Computed values

Calculations on AgMg₂Nb₂O₈ (P1̄) with r2SCAN meta-GGA yield a ΔE to next VB (same spin) of 0.08 eV.
Calculations on Y₆Te₃SeS₂ (C2/m) with r²SCAN+rVV10 yield a number of 4d electrons per yttrium atom in filled states of 2.2, a number of 5s electrons per tellurium atom in filled states of 1.6, a Te 5s-band center vs. EF (occupied states) of -12.61 eV, a number of 5p electrons per tellurium atom in filled states of 4.6, a Te 5p-band center vs. EF (occupied states) of -4.19 eV and a number of 4p electrons per selenium atom in filled states of 4.5.
With r2SCAN meta-GGA, we obtain for AgAu₅Zn₃ (P6₃/mcm) a number of 4d electrons per silver atom in filled states of 9.9, an Ag 4d-band center vs. EF (occupied states) of -4.91 eV, a number of 5d electrons per gold atom in filled states of 9.8, an Au 5d-band center vs. EF (occupied states) of -4.79 eV, a number of 3d electrons per zinc atom in filled states of 10 and a Zn 3d-band center vs. EF (occupied states) of -7.73 eV.
Calculations on Zr3Cu3Zn8 (Immm) with r2SCAN meta-GGA yield a L* value of 77, a redness (a*) of 1, a CIELAB b* of 4 and a CIELAB chroma C* of 4.
With r2SCAN meta-GGA, we obtain for Ba₄GdSbO₈ (Cmmm) a magnetic polarization J of 0.34 T.
With r²SCAN+U, we obtain for ScTiV2O6 (R3) a calculated minimum direct band gap of 0.66 eV.
With r2SCAN meta-GGA, we obtain for Ca₂Au₂Pb (P4/mbm) an interband imaginary permittivity ε″ at 0.5 eV of 60, an interband imaginary permittivity ε″ at 0.75 eV of 33, an interband imaginary permittivity ε″ at 1 eV of 19, an interband imaginary permittivity ε″ at 1.25 eV of 14, an interband imaginary permittivity ε″ at 1.5 eV of 14 and an interband imaginary permittivity ε″ at 2 eV of 17.
With r2SCAN meta-GGA, we obtain for Ti₃MnC₂As₂ (P3m1) an interband imaginary permittivity ε″ at 3 eV of 17 and an interband imaginary permittivity ε″ at 5 eV of 11.
With r2SCAN meta-GGA, we obtain for SrCa2MoO6 (P21/c) an average Bader charge of Sr of 1.60 e, an average Bader charge of Ca of 1.60 e, an average Bader charge of Mo of 2.90 e and an average Bader charge of O of -1.28 e.
With r2SCAN meta-GGA, we obtain for Au5Zn3In (P63/mcm) a number of 5d electrons per gold atom in filled states of 9.8, an Au 5d-band center vs. EF (occupied states) of -4.96 eV, a number of 3d electrons per zinc atom in filled states of 10, a Zn 3d-band center vs. EF (occupied states) of -7.89 eV, a number of 5s electrons per indium atom in filled states of 1.2 and an In 5s-band center vs. EF (occupied states) of -6.66 eV.
Calculations on Tl₂TeSe₂ (C2/c) with r²SCAN+rVV10 yield an average Bader charge of Tl of 0.49 e, an average Bader charge of Te of -0.18 e and an average Bader charge of Se of -0.40 e.
With r²SCAN shifted to the HSE06 gap, we obtain for BaAgF5 (C2/c) an index of refraction at 589 nm for light polarized 15° from the c-axis of 1.54, a refractive index for 589 nm light polarised parallel to the b-axis of 1.96 and a refractive index at 589 nm in a direction 38° from the a axis of 2.03.
Calculations on C₁₄H₈CuN₆O₂ (P1̄) with r²SCAN+rVV10 yield a bulk modulus K of 16 GPa.
Calculations on Ni₁₂SnB₅ (Immm) with r2SCAN meta-GGA yield a reflectance (λ = 450 nm) of 53 %, a reflectance (λ = 550 nm) of 58 %, a reflectance (λ = 633 nm) of 61 % and a reflectance (λ = 650 nm) of 61 %.
Calculations on NiPtCu (Imm2) with r2SCAN meta-GGA yield a density of states at the Fermi level of 0.73 per eV per atom.
With r2SCAN meta-GGA, we obtain for Co₂NiGa₃ (P3̄m1) a number of 3d electrons per cobalt atom in filled states of 8.0, a Co 3d-band center vs. EF (occupied states) of -2.22 eV, a number of 3d electrons per nickel atom in filled states of 8.9, a Ni 3d-band center vs. EF (occupied states) of -2.47 eV, a number of 4s electrons per gallium atom in filled states of 1.1 and a Ga 4s-band center vs. EF (occupied states) of -8.00 eV.
With r²SCAN+U, we obtain for NiCrAsO₆ (P4₂nm) an average Bader charge of Ni of 1.49 e, an average Bader charge of Cr of 2.14 e, an average Bader charge of As of 2.90 e and an average Bader charge of O of -1.09 e.
Calculations on TiFe5 (Cmmm) with r2SCAN meta-GGA yield a Fe–Fe nearest-neighbor distance of 2.45 angstrom and a closest Ti–Fe contact distance of 2.53 angstrom.
With r²SCAN+rVV10, we obtain for C₁₀H₁₀BrNS (P1̄) a C44 of 7.0 GPa, a C55 of 2.6 GPa, a C66 of 2.5 GPa, a C14 of 0.7 GPa, a C15 of 0.3 GPa and a C16 of 0.5 GPa.
Calculations on Heusler GdAu₂In with r2SCAN meta-GGA yield an interband imaginary permittivity ε″ at 3 eV of 7.2 and an interband imaginary permittivity ε″ at 5 eV of 6.5.
Calculations on In₅Ga₂Sn (P1̄) with r2SCAN meta-GGA (remark: metallic, and in good metals electrons carry most of the heat) yield a ratio of bulk modulus to shear modulus of 3.93, a longitudinal sound velocity of 2.92 km s⁻¹, a transverse speed of sound of 1.27 km s⁻¹, a Debye-averaged speed of sound of 1.44 km s⁻¹, a Debye temperature θD of 146 K and a κL,min of 0.36 W m⁻¹ K⁻¹.
Calculations on YTiIr₂Ga (I4̄m2) with r2SCAN meta-GGA yield an interband imaginary permittivity ε″ at 3 eV of 15 and an interband imaginary permittivity ε″ at 5 eV of 9.7.
Calculations on Sc₄HfIn₅ (P4/mmm) with r2SCAN meta-GGA yield a mean Bader basin volume V_Bader of Sc of 13.8 Å³, a mean Bader basin volume V_Bader of Hf of 18.9 Å³ and a mean Bader basin volume V_Bader of In of 29.2 Å³.
With r²SCAN+rVV10, we obtain for the 121Sb Mössbauer spectrum of Cs2NaSb (P63/mmc) an isomer shift at Sb nuclei (InSb standard) of 0.88 mm/s, an eQV_zz(Sb) of 1.46 mm/s, an electric field gradient Vzz at Sb of -3.32 ×10²¹ V/m² and an EFG asymmetry parameter η at the Sb site of 0.00.